Calculated properties

crystal & case & functional & remark & result \\
\hline
interstitial H near the interface of amorphous Al2O3 on amorphous InGa3Zn2O8 & 0.6 Å into the amorphous Al2O3 from interface 1, bonded to 1 O at charge +1, bonded to 2 O at charge -1 & HISS & one site in one model; a metastable level in HSE06; the H stays a proton, with its electrons on the stack's own atoms; the same calculation in HSE06 missed its lab check & trap energy E$_{T}$ − E$_{V}$ for the 0/-1 transition, with respect to the a-InGa$_{3}$Zn$_{2}$O$_{8}$ valence band 2.59 eV \\
freestanding Al$_{2}$O$_{3}$ thin film with (100) surfaces and 5 cation layers derived from the bulk θ structure (C2/m) & indexed with a = 11.8 Å, b = 2.9 Å, c = 5.6 Å, no adsorbates & one-shot HSE06 on r2SCAN+rVV10 orbitals and geometries & not checked against measurements & E$_{surf}$ (mean of both faces) 1.0 J m⁻²; energy relative to the bulk α (corundum, R-3c) phase 244.9 meV per cation; energy of the crystal that it was cut from relative to the bulk α (corundum, R-3c) phase 45.1 meV per cation \\
orthorhombic Pca2₁ HfO$_{2}$ & film orientation (111), biaxial strain ε = +2% & DFT-PBEsol & not checked against measurements & mean static dielectric constant at fixed strain 24.7; static relative permittivity ε$_{r}$ along the film normal at constant strain 22.9; direction-averaged optical permittivity 5.13; static dielectric tensor component ε$_{11}$ at fixed strain, with 1 along the long axis a 21.2; κ along b (static, fixed strain) 27.6; static k value along the polar c axis at fixed strain 25.2 \\
amorphous Si$_{3}$N$_{4}$ with surface densities of 4.3 NH$_{2}$ and 4.3 NH per nm² & reaction N-H* + MoCl5 → N-MoCl4* + HCl at a full inhibitor layer of trichloro(propyl)silane (bound by Si(nPr)Cl3 + H* → SiC3H7Cl2* + HCl; 2.6 per nm²), less one molecule per cell,, 1.16 nm² surface unit cell, gas-phase pressure of 10 Pa & transition-state theory on rev-vdW-DF2//r2SCAN+rVV10 & not checked against measurements; from a constrained structure, not a true saddle; its edge-sharing tetrahedra may be unusually reactive; one patch of a glass that a learned potential made; the separated products may be too high; the slab has a lower form; with estimated vibrations & log10 of net reaction events per site per second at 250 °C, disregarding competing reactions -8.3; log10 of net reaction events per site per second at 400 °C, disregarding competing reactions -6.9; log10 of net reaction events per site per second at 550 °C, disregarding competing reactions -6.0 \\
aqueous reaction H2O + H6O10Si6 (SMILES O[Si]12O[SiH]3O[SiH]4O[SiH](O3)O[SiH](O[SiH](O4)O1)O2) → H8O11Si6 (SMILES O[SiH]1O[SiH]2O[SiH](O1)O[SiH]1O[SiH](O2)O[Si](O)(O)O1) & 1 molar in pure water, molecules treated as undissociated, explicit solvent omitted & LC-ωPBE-D3(BJ)/SMD//B3LYP-D4 & checked against only a few measurements & change in Gibbs energy on reaction at 25 °C 16.9 kJ/mol \\
rearranged form of amorphous InGaZnO4 with OH, after replacing 3.4 OH per nm² by F & reaction OH(surface) + HF(g) → F(surface) + H2O(g), 1.16 nm² cell & HSE06//r2SCAN+rVV10 & not checked against measurements; one patch of a glass that a learned potential made & average reaction energy from zero to this coverage -0.28 eV; mean ΔE$_{rxn}$ from 1.7 nm⁻² up to this coverage -0.14 eV \\
Ti vacancy in a stack of amorphous HfO2 between TiN(001) electrodes with 5.2 more O per nm² & at interface 1 in the electrode's terminating plane, bound to 5 N + 1 O, defect density 8.6×10¹³ per cm² & LAK & one site in one model; includes another atom's leaving its site; not checked against measurements & formation energy at the electrode's Fermi level (against hcp Ti) 3.65 eV \\
*NH$_{2}$ → *NH + *H over Ni(111) & - & r2SCAN+rVV10//rev-vdW-DF2 & not checked against measurements & Δ$_{r}$E for separately adsorbed species -0.31 eV \\
unsupported 6-cation-layer (010) slab cleaved from ferroelectric o-Hf$_{0.5}$Zr$_{0.5}$O$_{2}$ (Pca21) & c-axis polarization, plane-by-plane Hf/Zr alternation, top and bottom each with 2 × (2 F in place of one O) per 27 Å² cell & r2SCAN+rVV10 & not checked against measurements; it may have no barrier to the lower form; only metastable & interlayer separation Δz between cation planes 1 and 2 (plane 1 at the surface, two-face average) 2.558 Å; interlayer separation Δz between cation planes 2 and 3 (plane 1 at the surface, two-face average) 2.648 Å; interlayer separation Δz between cation planes 3 and 4 (plane 1 at the surface, two-face average) 2.401 Å \\
monolayer MoS2, with one top S in 16 missing & etch step SOCl2(g) → Cl (on 3 Mo) + SOCl (near the surface, with no covalent bond to it) (SOCl2 breaking its S-Cl bond), 1.40 nm² cell & HSE06-D3(BJ)//r2SCAN+rVV10 & not checked against measurements & energy of adsorption before reaction (negative = favourable) -0.56 eV \\
clean MgO(100) surface & S atom (in SH; bonded to H, and to Mg of the surface; accepting an H bond from O) of reacted H2S (split into SH (on Mg) and H (on O)), adsorbate coverage of 0.71 per nm² & PBEsol ΔSCF on r2SCAN+rVV10 geometries & not checked against measurements; other products may be lower & S 2p3/2 binding energy shift relative to S bonded to 2 H in gas-phase H$_{2}$S -4.48 eV \\
amorphous multicomponent oxide with In, Ga and Zn cations in a mole ratio of 2:1:3 & O atom (bonded to 2 In, 1 Ga and 1 Zn; 3.41 Å from the defect) at an O vacancy (charge 0; the missing O was bonded to 2 In and 2 Zn; nearest metals Zn at 1.6 Å, In at 1.7 Å, In at 2.4 Å, Zn at 2.4 Å and Zn at 3.7 Å) & DFT-r2SCAN & such values missed their lab check; a learned potential made the glass & ¹⁷O quadrupole coupling constant (C_Q) -2.38 MHz; EFG asymmetry parameter η 0.87 \\
protolytic elimination of HCl from HfCl$_{4}$ + HI to form HfCl$_{3}$I in the gas phase & - & CCSD(T)//ωB97X-D3(BJ) & the same calculation in ωB97M-V missed its lab check on activation energies; its basis overbinds saddles with such heavy atoms, so the barrier is probably too low & enthalpic barrier at 298 K from infinitely separated reactants along the singlet reaction path 34.9 kJ/mol \\
gaseous CF3I & name: trifluoroiodomethane & ωB97M-V//ωB97X-D3(BJ) & - & vertical IP 10.42 eV; adiabatic ionization energy (AIE) 10.15 eV \\
amorphous indium zinc oxide with an atomic In:Zn ratio of 5:1 & In atom (neighbours O at 2.05, 2.14, 2.20, 2.26 and 2.32 Å; nearest metal In at 3.29 Å; 3.48 Å from the defect) at an O vacancy (charge +1; the missing O was bonded to 3 In; nearest metals In at 2.3 Å, In at 2.4 Å, In at 2.8 Å, In at 3.0 Å and In at 3.2 Å) & DFT-r2SCAN & not checked against measurements; a learned potential made the glass; it may ionize in a larger cell; this method's Ga and In couplings were 30 to 70% too small in two measured radicals; the isotropic part lacks core polarization; this form is never the stable one in HSE06 & A$_{iso}$(¹¹⁵In) 169 MHz; principal ¹¹⁵In hyperfine coupling constant of least magnitude 168 MHz; A$_{mid}$(¹¹⁵In) (hyperfine principal value of intermediate magnitude) 168 MHz; principal value of A(¹¹⁵In) with the largest magnitude 171 MHz \\
atomic phosphorus occupying a subsurface interstice of aluminum/scandium-terminated Al$_{3}$Sc(111) & 1.1 phosphorus atoms per nm², in the most stable of the sites lying up to 2.15 Å under the surface & RPBE on rescaled rev-vdW-DF2 geometries & the same calculation in rev-vdW-DF2 missed its lab check on pure metals; a host atom moved far off its site; metastable, as a structure with a displaced host atom lies over 1 eV lower & ΔE$_{abs}$ for PH$_{3}$(g) → P(abs) + 3/2 H$_{2}$(g) (negative if exothermic) 0.56 eV; ΔE relative to on-surface P 1.59 eV \\
amorphous multicomponent oxide with In, Ga and Zn cations in a mole ratio of 2:2:1 & In atom (bonded to 6 O at 2.09 to 2.32 Å), sample 5, generated by quenching, no defect introduced & LAK on r2SCAN geometries & such values missed their lab check, which had only other elements; a learned potential made the glass; the sign means little, as η is near 1 & ¹¹⁵In quadrupolar coupling constant C_Q 136 MHz \\
initially bare Si0.5Ge0.5(100), with buckled dimers (p(2×2)), after adsorbing 3.3 F per nm² & reaction F(g) → F(surface), 1.23 nm² cell & r2SCAN+rVV10 & this method missed its lab check on metals; one random arrangement of the alloy & average reaction energy from zero to this coverage -5.54 eV \\
SiHCl$_{2}$ on the Si-terminated (10$\bar{1}$2) surface of TaSi$_{2}$ & - & r2SCAN+rVV10//rev-vdW-DF2 & the same calculation in rev-vdW-DF2 missed its lab check; some starts fell apart, so it may be short-lived & E$_{f}$ [HCl(g)/SiH$_{4}$(g)/H$_{2}$(g) reference] -2.57 eV \\
carbon atom replacing selenium in a free-standing 1T-PtSe$_{2}$ monolayer & - & DFT-HSE06 & depends on the cell's size; a hybrid suits the metal reservoir poorly; not checked against measurements & formation energy when neutral (from graphite and solid Se) 4.11 eV \\
gaseous GaMe(OH)2 & name: dihydroxo(methyl)gallium & ωB97X-D3(BJ) & - & stockholder (Hirshfeld) charge on Ga 0.61 e; methyl ligand Hirshfeld charge q(Me) -0.11 e; minimum Hirshfeld fragment charge q(OH) of one hydroxo ligand -0.26 e; max. Hirshfeld charge per OH ligand -0.25 e \\
the gas-phase dissociative electron attachment e⁻ + CClI → CCl⁻ + I & - & ωB97M-V//ωB97X-D3(BJ) & not checked against measurements & thermodynamic threshold energy at 0 K 0.67 eV \\
Ag_Rh in Rh(110) (site depth 4.0 Å) & - & RPBE on rescaled rev-vdW-DF2 geometries & the same calculation in rev-vdW-DF2 missed its lab check on pure metals & Ag_Rh defect formation energy with chemical potentials from solid Ag and solid Rh 1.06 eV; solute segregation energy (zero at the corresponding site 5.2 Å deep, negative where this site is more stable) -0.05 eV \\
bare Ru(0001) & reaction [C4H9S]* + SiH3(NiPr2) → NiPr2* + [C4H9S]SiH3 (SiH3(NiPr2) = (diisopropylamino)silane) at a full inhibitor layer of butanethiol (bound by BuSH → C4H9S* + ½ H2; 5.7 per nm²), less one molecule per cell,, 1.57 nm² cell, gas at 10 Pa & transition-state theory on optB88-vdW//r2SCAN+rVV10 & not checked against measurements; from a constrained structure, not a true saddle; with estimated vibrations & log10 of the rate constant from the adsorbed state in s⁻¹ at 250 °C -23.2 \\
a free-standing (110) film of 13 cation layers cut from anatase (I41/amd) TiO2 & bare & r2SCAN+rVV10 & the same calculation in HSE06 missed its lab check; the k-mesh can miss a band edge & ionization energy from the bulk VBM averaged over both surfaces 7.31 eV \\
pristine Cu(111) surface & etch step CH3F(g) → CH3 (on 3 Cu) + F (on 3 Cu) (CH3F breaking its C-F bond), lateral cell area of 0.88 nm² & RPBE//r2SCAN+rVV10 & not checked against measurements & adsorption energy of the reactant in the initial state, negative when bound 0.21 eV; product energy with respect to the separated reactants 0.35 eV \\
Ga$_{2}$O$_{3}$ in the amorphous phase & Ga atom (bonded to 5 O; 3.47 Å from the defect) at an O vacancy (charge +2; the missing O was bonded to 3 Ga; nearest metals Ga at 1.7 Å, Ga at 2.0 Å, Ga at 2.0 Å, Ga at 3.0 Å and Ga at 3.5 Å) & DFT-r2SCAN & such values missed their lab check; a learned potential made the glass; includes a lasting rearrangement of the glass & C_Q (e²qQ/h) of ⁷¹Ga -20.5 MHz; EFG asymmetry parameter η 0.70 \\
polar orthorhombic Hf$_{0.5}$Zr$_{0.5}$O$_{2}$ (space group 29) with cation-site Gd at 12.5% and compensating O vacancies on 3.12% of the O sublattice & (001) film, 0% biaxial strain, one Hf$_{14}$Zr$_{14}$Gd$_{4}$O$_{62}$ SQS & r2SCAN+rVV10 & - & density 8.137 g/cm³; effective polar-mode frequency 287 cm⁻¹ \\
I detachment step Al(CH$_{3}$CH(CH$_{2}$)CH$_{3}$)3I(ad) → Al(CH$_{3}$CH(CH$_{2}$)CH$_{3}$)3(ad) + I(ad) on the Al-terminated theta-CuAl$_{2}$(001) slab & - & optB88-vdW//rev-vdW-DF2 & this method puts whole depositions too far uphill & Δ$_{r}$E for separately adsorbed species 0.04 eV \\
polar orthorhombic (Pca21) Hf0.5Zr0.5O2 & (111) film at -1% biaxial strain, one quasi-random Hf16Zr16O64 cell, uniform polarization reversal with oxygen crossing the cation planes, through Pbcm & DFT-PBEsol & the same calculation in r2SCAN+rVV10 missed its lab check; real films switch at far lower fields & E$_{c}$,int from the path's maximum slope, forward direction 15.9 MV/cm; backward intrinsic coercive field (maximum-slope estimate from the switching path) 15.9 MV/cm \\
gas-phase ligand exchange Cu(dmap)2 + SiH2Cl2 → Cu(dmap)Cl + SiH2ClOCH(CH2N(CH3)2)(CH3) & dmap: 1-dimethylamino-2-propoxide & ωB97X-D3(BJ) & - & entropy of the doublet transition state relative to the separated reactants at 298 K and 1 bar -201.3 J/(mol K); change in zero-point energy on going from the free reactants to the doublet transition state 9.4 kJ/mol \\
Si(100)-(2×1):Cl with one Cl on each dimer atom & etch step Cl2(g) → Cl (held as an anion, near the surface but with no covalent bond to it) + Cl (on the site's own Si and its neighbour Si), with the surface's Si-Si parted (the first reaction of Cl2 near the Si-Si back bond of (*Si)2(*SiCl)SiCl), lateral cell area of 1.18 nm² & transition-state theory on RPBE//r2SCAN+rVV10 & r2SCAN+rVV10 missed its lab check on barriers; another bond may react more easily & log10 of the gas-surface reaction rate per open site in s⁻¹ at 1 Torr and 25 °C, gas phase as the initial state -20.2; log10 of the gas-surface reaction rate per open site in s⁻¹ at 1 Torr and 250 °C, gas phase as the initial state -10.5; log10 of the gas-surface reaction rate per open site in s⁻¹ at 1 Torr and 600 °C, gas phase as the initial state -5.2 \\